crystal & space group & functional & remark & alloy formation enthalpy from the I4/mmm parent compounds OsO2Cl2 and OsO2Br2 [meV atom⁻¹] \\
\hline
OsO2BrCl & Fmm2 & MS-PBEl & doubtful: it includes the strain energy of another functional's geometry & 0.923 \\